At the DFT (r2SCAN) level, La1 Pd1 Pt1 (Imma) shows an atomic volume of 19.9 A^3/atom.

At the DFT (r2SCAN) level, Al1 Au6 Zn1 (P-6m2) shows an atomic volume of 16.7 A^3/atom.